First-principles data

Crystal & Method & ε$_∞$ (AMSET input) \\
\hline
stannite-type copper magnesium tin sulfide & perturbation theory (r2SCAN) & 7.7 \\